B3LYP-D4/C-PCM with 12 explicit outer waters run on [VO(O2)(H2O)4]+ (solvent: water), pentagonal bipyramidal, singlet, ligand bound by 2 O; ligand, in any protonation state: peroxide finished: average distance between V and the ligand's coordinating O = 1.859 Å, mean distance from vanadium to its oxo oxygen atoms = 1.594 Å, average V–OH₂ bond length = 2.121 Å, number of solute–H···OH₂ hydrogen bonds to the outer waters = 8, no. of H-bonds accepted from outer H₂O = 4
B3LYP-D4/C-PCM with 12 explicit outer waters run on [VO(O2)2(OH)]²⁻ anion in water, roughly pentagonal pyramidal, singlet, ligand bound by 4 O; ligand, in any protonation state: peroxide finished: average distance between V and the ligand's coordinating O = 1.892 Å, mean distance from vanadium to its oxo oxygen atoms = 1.604 Å, average V–OH bond length = 1.948 Å, number of solute–H···OH₂ hydrogen bonds to the outer waters = 1, no. of H-bonds accepted from outer H₂O = 8